gas-phase reaction Hf(tBu)(OMe)3 → HfH(OMe)3 + Me2C=CH2 by PBE0-D3(BJ) -> magnitude of the imaginary frequency at the transition state 488 1/cm, C-H distance of the breaking bond at the TS 1.670 Å, Hf-C distance of the breaking bond at the TS 2.529 Å, d(Hf-H) of the forming bond in the transition state 1.900 Å
pristine TiN(100), surface Ti atom (bonded to 5 N, and to N of the adsorbate; 0.1 Å below the adsorbate-free surface's top heavy atom) beside intact adsorbed NF3, coverage 0.86 per nm² by RPBE ΔSCF on r2SCAN+rVV10 geometries (remark: its lab check passed, but had no case like this; its calibration, in a metal, may not carry over; at best metastable, as a reacted form is lower) -> binding energy E_b of the titanium 2p3/2 level with respect to the Fermi energy after calibration to one experimental line 454.73 eV
hydroxylated monoclinic HfO2(-111), with 2.3 terminal OH and 2.3 bridging OH per nm², Cl atom (bonded to Hf of the surface) of reacted HCl (split into Cl (on Hf) and H (on O)), coverage 0.76 per nm² by r2SCAN ΔSCF on r2SCAN+rVV10 geometries (remark: its lab check passed, but had no case like this; other products may be lower) -> Cl 2p3/2 binding energy (referenced to the vacuum level of the adsorbate-free surface, calibrated to one measured line) 202.86 eV
gaseous Ni(OAc)2⁻, doublet, anion of: bis(acetato)nickel by ωB97X-D3(BJ) -> vibrational zero-point energy 2.756 eV
third transition state in the aqueous cleavage of the Si-N bond of Si(NH2)3-NHSiH3 (a cluster model of silicon nitride) by water (helped by ethylenediamine), 3 further explicit waters, etchant at 1 mol/L, associative path; at this point: H transfer by B3LYP-D4/C-PCM -> Si–N distance to the leaving group 1.783 Å, abs(ν_imag) 979 1/cm
potassium graphitide (KC8) in Fddd, No. 70, r2SCAN structure, axes a < b < c by HSE06 -> Sharvin conductance per unit area through the (001) plane 0.0687 ×10¹⁵ S/m², Sharvin conductance per unit area through the (100) plane 0.466 ×10¹⁵ S/m², Sharvin conductance per unit area through the (010) plane 0.447 ×10¹⁵ S/m², Sharvin conductance per unit area through the (110) plane 0.446 ×10¹⁵ S/m², Sharvin conductance per unit area through the (101) plane 0.455 ×10¹⁵ S/m², Sharvin conductance per unit area through the (011) plane 0.416 ×10¹⁵ S/m²
B2 nickel monoaluminide in Pm-3m, No. 221, Au_Al by PBEsol (remark: not checked against measurements) -> ΔE^f (hydrostatic, ΔV/V_0 = -1.5%) 73 meV, ΔE^f (hydrostatic, ΔV/V_0 = +1.5%) -68 meV, strain-induced change in formation energy, (001) biaxial strain of -2% 29 meV, strain-induced change in formation energy, (001) biaxial strain of +2% -103 meV, strain-induced shift in formation energy, uniaxial stress along [100], ε = -1% 6 meV, strain-induced shift in formation energy, uniaxial stress along [100], ε = +1% -13 meV
reaction Si2H6* → 2 SiH3* on Ni/Si-terminated NiSi(111) precovered with 2.6 Si per nm², 1.16 nm² cell by RPBE//rev-vdW-DF2 (remark: not checked against measurements) -> energy change of the surface reaction, each species adsorbed on its own -0.98 eV
the gas-phase reaction Zn(SiH3)Cl → ZnCl + SiH3 by ωB97M-V//PBE0-D3(BJ) -> BDE at 298 K 304.6 kJ mol⁻¹, Δ_rG (298 K, 1 bar) 259 kJ mol⁻¹, Δ_rG (500 K, 1 bar) 227 kJ mol⁻¹, Δ_rG (700 K, 1 bar) 196 kJ mol⁻¹
CH3OH* → CH3O* + H* on Mo(110) precovered with 2.7 CH2CHCH2/nm², 1.12 nm² cell by harmonic transition-state theory on optB88-vdW//rev-vdW-DF2 (remark: the same calculation in rev-vdW-DF2 missed its lab check on clean surfaces' barriers) -> log₁₀ of the forward rate constant k_f (s⁻¹) at 200 °C 11.6, log₁₀ of the forward rate constant k_f (s⁻¹) at 300 °C 11.8, log₁₀ of the forward rate constant k_f (s⁻¹) at 400 °C 12.0, log10 of the reverse rate coefficient in s⁻¹ per surface site at 300 °C, for unit coverages of the reacting species -2.3
amorphous oxide with a metal composition of In:Ga:Zn = 1:3:6, 11 non-hydroxyl O atoms (those within 4 Å of the defect) at interstitial H (charge -1; as a hydroxyl; nearest metals Zn at 2.4 Å, Zn at 2.4 Å, Zn at 2.6 Å, Zn at 2.7 Å and In at 2.7 Å) by r2SCAN (remark: not checked against measurements; a learned potential made the glass; it may ionize in a larger cell; metals trap two of the electrons, and in HSE06 such forms are almost never as stable as charge +1; without the cell's charged background, about 0.2 eV higher per unit of positive charge) -> average initial-state O 1s core-level binding energy shift relative to the same atoms in the defect-free structure -0.07 eV
pristine GaN(10-10), surface Ga atom (bonded to 3 N, and to Cl of the adsorbate; 0.1 Å above the adsorbate-free surface's top heavy atom) beside reacted BCl3 (split into BCl2 (on N) and Cl (on Ga)), coverage 1.01 per nm² by HSE06 ΔSCF on r2SCAN+rVV10 geometries (remark: its lab check passed, but had no case like this; its calibration, in a metal, may not carry over; other products may be lower) -> Ga 2p3/2 binding energy (referenced to the vacuum level of the adsorbate-free surface, calibrated to one measured line) 1121.52 eV
an adlayer of EtCp on Ru(10-11), 1.59 nm² cell by RPBE//rev-vdW-DF2 (remark: not checked against measurements) -> mean energy of formation per adsorbate from CH4(g) and H2(g) at 0.6 per nm² 6.93 eV, mean energy of formation per adsorbate from CH4(g) and H2(g) at 1.3 per nm² 7.05 eV, mean energy of formation per adsorbate from CH4(g) and H2(g) at 1.9 per nm² 7.21 eV, mean energy of formation per adsorbate from CH4(g) and H2(g) at 2.5 per nm² 7.22 eV, mean energy of formation per adsorbate from CH4(g) and H2(g) at 3.2 per nm² 7.89 eV, mean energy of formation per adsorbate from CH4(g) and H2(g) at 3.8 per nm² 8.20 eV
isolated AlN(110) slab of 16 cation planes built from the B1 (Fm-3m) phase, bare by r2SCAN+rVV10 (remark: not checked against measurements) -> mean metal–ligand bond distance ⟨d⟩ in metal layer 7 numbered from the surface and averaged over the two faces 2.015 Å, mean metal–ligand bond distance ⟨d⟩ in metal layer 8 numbered from the surface and averaged over the two faces 2.015 Å
gas-phase reaction Zn(NEt2)2 → Zn(NHEt)(NEt2) + C2H4 by r2SCAN-D4//PBE0-D3(BJ) (remark: not checked against measurements) -> reaction enthalpy ΔH_r at T = 298 K 90.0 kJ mol⁻¹
YTe2 in P4/nmm, No. 129, r2SCAN structure by PBEsol (remark: without dispersion, so weakly bound layers or chains may lie too far apart) -> mean Fermi velocity v_F 12.5 ×10⁵ m/s
otherwise bare Si(001)-(2×1), reaction SiHCl* → Si* + HCl(g) (elimination from an adsorbed fragment; the group's Cl leaves with one of its own H atoms) bridging neighbouring atoms of two dimers in one row (Si and Si), 2.36 nm² cell by RPBE//r2SCAN+rVV10 (remark: not checked against measurements; a state with two lone dangling bonds may have a lower, spin-polarized form; the products lie above the transition state; the saddle covers only part of the step) -> activation energy 1.04 eV, overall activation energy, largest rise from any state to a later one, with desorption included 1.64 eV
zinc-blende SiGe in F-43m, C on Si's site next to a vacancy of Si, an ordered alloy, net spin 1 μB at charge +1 and 0 μB at charge 0 by DD-r2SCAN (remark: the same atoms are lower as another defect; the spin is unsure; may be a broken-symmetry spin state) -> generalized coordinate change ΔQ, charge states +1/0 1.64 amu^½ Å, maximum ionic displacement between the +1 and 0 charge states 0.10 Å
adsorbed AsH3 on an unsupported MoS2 monolayer, coverage 0.72 per nm², intact by ωB97M-V//r2SCAN+rVV10 (remark: not checked against measurements) -> E_ads (negative for stable adsorption) -0.23 eV
monoclinic ZrO2(-111), hydroxylated (4.5 bridging OH per nm²), reaction MoO2Br2 → MoO2Br* + Br*, 1.33 nm² cell by rev-vdW-DF2//r2SCAN+rVV10 (remark: not checked against measurements) -> ΔE_rxn (separated reactants → adsorbed products) -2.15 eV
clean Ge(001)-2×1, reaction Ge2H6(g) → Ge2H5* + H* (dissociative adsorption) at the two atoms of one dimer (bare Ge and bare Ge), 2.56 nm² cell by HSE06-D3(BJ)//r2SCAN+rVV10 (remark: r2SCAN+rVV10 missed its lab check on barriers) -> surface reaction barrier from the adsorbed reactant, E_act 0.68 eV, energy of the transition state above the separated reactants -0.11 eV, barrier for the reverse reaction 2.02 eV, energetic span δE, max(E_j − E_i) with state j after state i 0.68 eV
amorphous In-Ga oxide (In:Ga = 1:2), O atom (bonded to 2 Ga at 1.82 to 1.85 Å), defect-free, quenched sample 2 by r2SCAN (remark: such values missed their lab check; a learned potential made the glass) -> ¹⁷O quadrupole coupling C_Q (eQV_zz/h) 5.14 MHz, EFG asymmetry parameter η 0.71
the reaction NH3* + F* → NH2* + HF* on Ni-terminated δ-Ni2Si(100) (axes b < a < c) by harmonic transition-state theory on optB88-vdW//rev-vdW-DF2 (remark: the same calculation in rev-vdW-DF2 missed its lab check on barriers) -> log10 of the forward rate constant in s⁻¹ at 200 °C, per site at unit coverages 0.6, log10 of the forward rate constant in s⁻¹ at 300 °C, per site at unit coverages 2.7, log10 of the forward rate constant in s⁻¹ at 400 °C, per site at unit coverages 4.2, log10 of the reverse rate coefficient in s⁻¹ per surface site at 300 °C, for unit coverages of the reacting species 11.6
gaseous Zn(allyl)2, name: bis(allyl)zinc by binary-encounter-Bethe (BEB) theory on Hartree-Fock orbitals with an ωB97M-V threshold (remark: not checked against measurements) -> ⟨σ_ion v⟩ for Maxwellian electrons at kT_e = 2 eV 7.7e-16 m³/s, ⟨σ_ion v⟩ for Maxwellian electrons at kT_e = 3 eV 4.9e-15 m³/s, ⟨σ_ion v⟩ for Maxwellian electrons at kT_e = 5 eV 2.7e-14 m³/s, ⟨σ_ion v⟩ for Maxwellian electrons at kT_e = 10 eV 1.3e-13 m³/s